At the r2SCAN, with independent particles level, Ni3(O2)4 (R-3) shows a film extinction coefficient at 193 nm of 0.67 and a 193 nm refractive index (RI) of the film of 1.48.

According to isotropic Eliashberg theory in PBEsol, rock-salt YSe (Fm-3m) has an isotropic Eliashberg Tc of 3.7 K. Experiment gives it a superconducting temperature of 2.5 K (NaCl type).

According to r2SCAN, the NaErF4(101) surface (I41/amd) has a surface energy σ of 0.57 J/m^2.

According to r2SCAN, Ge3Te4 (Fd-3m) has a formation energy of 0.06 eV atom⁻¹.

At the Ziman's formula (on r2SCAN's electron-phonon coupling, with PBEsol's spin-orbit correction) level, CePd5Ag2 (I4/mmm) shows a temperature coefficient of the phonon-limited resistivity at 300 K (r2SCAN, with any spin-orbit correction) of 0.348 % per K.

At the r2SCAN+rVV10 level, Bi2AsS2 (C2/m) shows a modulus of rigidity (G) of 23 GPa and a Young's modulus of 57 GPa.

According to r2SCAN, Rb2LaCl5 (Pnma) has a formation energy of -2.56 eV atom⁻¹.

At the r2SCAN level, Li7NbO6 (R3) shows a K0 of 102 GPa.

According to r2SCAN, Zr2PtAl3 (P63/mmc) (remark: the magnetic order is undecided) has a net magnetization of 0.00 μ_B/atom.

According to r2SCAN with spin-orbit coupling, HgCdBe2S4 (I-42m) has a r²SCAN spin-splitting energy ΔE at the VBM of 0.000 meV, a linear-in-k spin-splitting parameter of the valence band edge from r²SCAN of 0.02 eV Å, a proportion of Rashba-type spin texture at the VB edge calculated with r²SCAN of 0.00 %, a spin splitting at the bottom of the conduction band with the r2SCAN meta-GGA of 0.000 meV and a linear spin-splitting coefficient at the conduction band minimum (r2SCAN) of 0.05 eV Å.

At the G0W0 with the Wannier-Mott model (from r2SCAN) level, CdAlSbSe (Pmn21) (remark: with the binding by the Wannier-Mott model) shows a theoretical G0W0+BSE optical gap of 1.64 eV and a G0W0-BSE energy of the first direct exciton of 1.64 eV.

According to r2SCAN, Tc2Si (I4/mmm) has a net transport spin polarization along the majority-spin direction of 0.00 %, a minimum plasma frequency over all directions of 5.19 eV, a largest principal plasma frequency of 6.62 eV, a resistivity–MFP product of 8.8 10⁻¹⁶ Ω m², a best-axis ρλ product of 7.9 10⁻¹⁶ Ω m² and a ρλ figure of merit along the least favorable axis of 11.2 10⁻¹⁶ Ω m².

According to HSE06, Na2ZnSi2O6 (Fdd2) has a formation energy of -2.44 eV atom⁻¹.

According to r2SCAN, Cr3Si-type Mo3Os has a modulus of rigidity (G) of 129 GPa and a Young's modulus of 340 GPa.

At the HSE06 level, Ga5P3Te3 (Cm) (temperature: 300, grain: 20) shows a BTE-predicted c-direction phonon thermal conductivity κph at 300 K in HSE06 of 8.85 W m⁻¹ K⁻¹.

According to rev-vdW-DF2, NaDyS2 (R-3m) (remark: 4f moments left out) has a net magnetization of 0.00 μ_B/atom.